[DFT (PBEsol)] GaAlNi (Amm2, orthorhombic), using the NiZnGa cell parameters: lowest zone-center optical phonon frequency (negative if imaginary) = 83.07 cm-1
[rVV10] Y₂H₂SeS₃ (Pm, monoclinic), -0.75% uniaxial deformation along [010]: lowest zone-center optical phonon frequency (negative if imaginary) = 60.73 cm-1